Computed values

r2SCAN meta-GGA predicts that orthorhombic GaAl₂Rh₃Ir₃Sc₃ (Imm2) has a density of 10.64 g/cm³, a mean distance to the nearest neighbour of 2.674 Å, a lattice constant a of 4.383 Å, a lattice constant b of 13.15 Å, a lattice constant c of 6.193 Å and a mean distance from Ga to its 8 nearest neighbours of 2.697 Å.
r2SCAN meta-GGA gives cubic SnInSb (F-43m) a density of 6.374 g/cm³, a mean distance to the nearest neighbour of 3.109 Å, a lattice constant a of 7.181 Å and a mean distance from the In site to its 8 nearest neighbours of 3.109 Å.
r2SCAN meta-GGA predicts that cubic barium hexafluorostannate (BaSnF₆) (Fm-3m) (biaxially strained by -1.6% in the (001) plane) has a density of 3.338 g/cm³, a mean distance to the nearest neighbour of 2.034 Å, a shortest distance from Ba to its first shell of neighbours of 2.527 Å, a longest distance from Ba to its first shell of neighbours of 2.600 Å and a strain normal to the (001) plane of 0.274 %.
r2SCAN meta-GGA gives triclinic Ag₄KCs₃O₄ (P1) a density of 4.468 g/cm³, a mean distance to the nearest neighbour of 2.321 Å, a lattice constant a of 6.296 Å, a lattice constant b of 7.838 Å, a lattice constant c of 7.845 Å and a mean distance from the Ag site to its first shell of neighbours of 2.048 Å.
HSE06 hybrid DFT gives Ga3AlP2As2 (Cm) a density of 4.295 g/cm³, a mean distance to the nearest neighbour of 2.392 Å, a lattice constant a of 13.07 Å, a lattice constant b of 3.943 Å, a lattice constant c of 6.828 Å and a β of the conventional cell of 100.1 °.
r2SCAN meta-GGA gives AlB3PNAs2 (Cm) a density of 4.125 g/cm³, a mean distance to the nearest neighbour of 1.875 Å, a lattice constant a of 6.660 Å, a lattice constant b of 6.555 Å, a lattice constant c of 4.689 Å and a β of the conventional cell of 90.94 °.
r2SCAN meta-GGA gives SrAu4P2 (R-3m) a density of 11.10 g/cm³, a mean distance to the nearest neighbour of 2.636 Å, a lattice constant a of 4.453 Å, a lattice constant c of 24.50 Å and a mean distance from the Au site to its first shell of neighbours of 2.853 Å.
DFT (PBEsol) gives hexagonal Ag₃CaSi₂ (P6/mmm) a density of 6.213 g/cm³, a mean distance to the nearest neighbour of 2.715 Å, a lattice constant a of 5.645 Å, a lattice constant c of 4.067 Å and a mean distance from the Si site to its 6 nearest neighbours of 2.606 Å.
r²SCAN+rVV10 predicts that monoclinic FeC₂N₂SeS (Cm) (remark: not the ground state) has a density of 3.007 g/cm³, a mean distance to the nearest neighbour of 1.442 Å, a lattice constant a of 10.66 Å, a lattice constant b of 3.763 Å, a lattice constant c of 6.155 Å and a β of the conventional cell of 101.9 °.
r2SCAN meta-GGA predicts that triclinic Mg₂Si₂P₂SbAs (P1) has a density of 3.207 g/cm³, a mean distance to the nearest neighbour of 2.378 Å, a lattice constant a of 5.907 Å, a lattice constant b of 5.982 Å, a lattice constant c of 6.689 Å and a mean distance from As to its 4 nearest neighbours of 2.512 Å.
r2SCAN meta-GGA predicts that trigonal Zn₇HgTe₈ (P3m1) has a density of 5.931 g/cm³, a mean distance to the nearest neighbour of 2.656 Å, a lattice constant a of 4.358 Å, a lattice constant c of 28.59 Å and a mean distance from the Te site to its 4 nearest neighbours of 2.674 Å.
r2SCAN meta-GGA gives Ga2O3 (R3m) a density of 6.065 g/cm³, a mean distance to the nearest neighbour of 1.945 Å, a lattice constant a of 3.151 Å, a lattice constant c of 17.90 Å and a mean distance from the Ga site to its first shell of neighbours of 1.987 Å. When Ga2O3 (α, R-3c) is measured, the density is 6.4 g/cm³.
r2SCAN meta-GGA predicts that rhombohedral ZnMgTe₂ (R3m) has a density of 4.604 g/cm³, a mean distance to the nearest neighbour of 2.687 Å, a lattice constant a of 4.435 Å, a lattice constant c of 21.90 Å and a mean distance from the Zn site to its 4 nearest neighbours of 2.684 Å.
r2SCAN meta-GGA gives trigonal Nb₃Rb₂KO₉ (P3m1) a density of 5.199 g/cm³, a mean distance to the nearest neighbour of 2.068 Å, a lattice constant a of 5.746 Å, a lattice constant c of 7.069 Å, a mean distance from K to its 12 nearest neighbours of 2.872 Å and a mean distance from Rb to its 12 nearest neighbours of 2.883 Å.
r2SCAN meta-GGA gives cubic InAg₂Hf (F-43m) a density of 10.98 g/cm³, a mean distance to the nearest neighbour of 2.924 Å, a lattice constant a of 6.752 Å and a mean distance from the Hf site to its 8 nearest neighbours of 2.924 Å.
r2SCAN meta-GGA predicts that tetragonal Hf₂N₂O (I4/mmm) has a density of 7.703 g/cm³, a mean distance to the nearest neighbour of 2.021 Å, a lattice constant a of 3.991 Å and a mean distance from the Hf site to its 5 nearest neighbours of 2.100 Å.
HSE06 hybrid DFT predicts that BaCaTiSnO6 (F-43m) has a density of 5.745 g/cm³, a mean distance to the nearest neighbour of 2.133 Å, a lattice constant a of 7.983 Å, a mean distance from Ba to its 12 nearest neighbours of 2.823 Å and a mean distance from Ca to its 12 nearest neighbours of 2.823 Å.
r2SCAN meta-GGA gives hexagonal SnCuZr₄C₂ (P-6m2) a density of 6.968 g/cm³, a mean distance to the nearest neighbour of 2.471 Å, a lattice constant a of 3.351 Å, a lattice constant c of 14.00 Å and a mean distance from the Cu site to its 6 nearest neighbours of 2.798 Å.
DFT (PBEsol) predicts that tetragonal ZrHf₃O₈ (I-42m) has a density of 9.610 g/cm³, a mean distance to the nearest neighbour of 2.059 Å, a lattice constant a of 5.036 Å, a lattice constant c of 10.29 Å, a mean distance from Hf to its 4 nearest neighbours of 2.058 Å and a mean distance from Zr to its 4 nearest neighbours of 2.076 Å.
r2SCAN meta-GGA predicts that orthorhombic GaRuAl (Pmmm) has a density of 6.577 g/cm³, a mean distance to the nearest neighbour of 2.532 Å, a lattice constant a of 2.844 Å, a lattice constant b of 4.187 Å, a lattice constant c of 4.193 Å and a mean distance from the Al site to its 10 nearest neighbours of 2.767 Å.
DFT (PBEsol) gives orthorhombic HgAu₂Te₂ (Pmmn) a density of 11.38 g/cm³, a mean distance to the nearest neighbour of 2.783 Å, a lattice constant a of 4.047 Å, a lattice constant b of 5.694 Å, a lattice constant c of 10.76 Å and a mean distance from the Au site to its 6 nearest neighbours of 2.830 Å.
r2SCAN meta-GGA predicts that tetragonal BiMgSrH (P4/nmm) has a density of 5.524 g/cm³, a mean distance to the nearest neighbour of 2.747 Å, a lattice constant a of 4.560 Å, a lattice constant c of 9.307 Å and a mean distance from the Sr site to its 4 nearest neighbours of 2.557 Å.
HSE06 hybrid DFT predicts that AgInSTe (I212121) has a density of 5.439 g/cm³, a mean distance to the nearest neighbour of 2.605 Å, a lattice constant a of 6.117 Å, a lattice constant b of 6.336 Å, a lattice constant c of 12.05 Å and a mean distance from S to its 4 nearest neighbours of 2.566 Å.
r2SCAN meta-GGA predicts that tetragonal Ca₄CsP₂As (P4/mmm) has a density of 2.534 g/cm³, a mean distance to the nearest neighbour of 3.028 Å, a lattice constant a of 5.018 Å, a lattice constant c of 11.20 Å and a mean distance from the Ca site to its 4 nearest neighbours of 2.943 Å.